r²SCAN run on ScHfNO2 [I212121], +2% biaxial strain in the (001) plane finished: me* = 0.72 m₀
r²SCAN+rVV10 run on cytosine monohydrate (C₄H₇N₃O₂) (remark: doubtful) finished: me* = 7.45 m₀
GGA-PBEsol run on monoclinic Ba₂BiTaO₆, -4.5% uniaxial strain along [010] finished: me* = 0.47 m₀
optB88-vdW run on C₈H₁₂O₄ [P1̄, no. 2], at 2 GPa finished: me* = 4.07 m₀
TASK run on ilmenite-type ZnSnO3 [R-3] finished: me* = 0.26 m₀
rVV10 run on C₁₂H₁₂N₂Te₂ [P1̄, no. 2], at 2 GPa finished: me* = 0.71 m₀
rVV10 run on C₁₂H₁₀Cl₂HgN₂O₄ [P1̄, no. 2], at 1 GPa (remark: doubtful) finished: me* = 3.82 m₀
rMS-RPBEl run on RbSc₂TlSe₄ [P6̄m2, no. 187] finished: me* = 0.88 m₀
rev-vdW-DF2 run on indium(II) sulfide [P6₃/mmc, no. 194], at 8 GPa (remark: doubtful) finished: me* = 0.14 m₀ [experiment: InS (orthorhombic, Pnnm) at ambient pressure: electron mass = 0.4 m_e]
GGA-PBEsol run on MgZn₇O₈ [Cm, no. 8] finished: me* = 0.17 m₀
mTASK run on C₆H₄ClNO [P2₁, no. 4], -1% biaxial strain in the (100) plane (remark: doubtful) finished: me* = 4.53 m₀
r²SCAN run on Bi₃SbS₃ [P2₁/m, no. 11], +1% biaxial strain in the (100) plane finished: me* = 0.17 m₀
TASK run on C₁₆H₈N₂ [P1̄, no. 2] finished: me* = 2.40 m₀
HSE run on Mg₂Hg₄Se₄TeS [Cm, no. 8] finished: me* = 0.09 m₀
GGA-PBEsol run on magnesium antimonate [P3̄1m, no. 162] finished: me* = 0.29 m₀
GGA-PBEsol run on monoclinic CaGe₂O₅, -2.4% biaxial strain in the (100) plane finished: me* = 0.35 m₀
LAK run on HfPtSSe₃ [Pm, no. 6] (remark: doubtful) finished: me* = 0.36 m₀
mBJ run on Ag₂HgSnSe₂Te₂ [C2, no. 5] (remark: doubtful: the gap is so narrow that the bands may be inverted) finished: me* = 0.06 m₀
r²SCAN run on B₇N₄P₃ [I4̄m2, no. 119], +1% uniaxial strain along [100] (remark: doubtful) finished: me* = 0.36 m₀
rMGGAC run on CsCl-type SrTe [Pm-3m] finished: me* = 0.38 m₀
BEEF-vdW run on Ga₃AlBN₅ [R3m, no. 160] finished: me* = 0.24 m₀
DFT-LDA run on CH₄N₂Se [P2₁2₁2, no. 18] finished: me* = 1.26 m₀
vdW-DF2 run on tetragonal BiOBr [P4/nmm] finished: me* = 0.35 m₀
HSE06+D3 run on GeF4 [C2/c], +3% biaxial strain in the (010) plane finished: me* = 0.74 m₀
LDA (VWN) run on BaCaBiBr [R-3m] finished: me* = 0.19 m₀
vdW-DF run on C₆H₁₂Cl₂HgN₄Se₃ [P1̄, no. 2] finished: me* = 1.85 m₀
GGA-PBEsol run on AlGeTaO₆ [P4₂nm, no. 102], +2% uniaxial strain along [001] finished: me* = 0.69 m₀
MS0 run on RaSr₂Pb₆As₆ [P3̄1m, no. 162] finished: me* = 0.33 m₀
r²SCAN run on rhombohedral LaAlO3 [R-3c], +1.5% shear strain between [0001] and [11-20] (remark: doubtful: two programs disagree under PBEsol) finished: me* = 0.64 m₀
HSE06+D3 run on Ga5Al3TeSe7 [P3m1], at 1.5 GPa finished: me* = 0.48 m₀
r²SCAN run on Pb4CdS3Se2 [I4/mmm] finished: me* = 0.23 m₀
GGA-PBEsol run on Cd₄Mg₃ZnS₂Te₆ [Cm, no. 8], +3% shear strain between [010] and [100] finished: me* = 0.12 m₀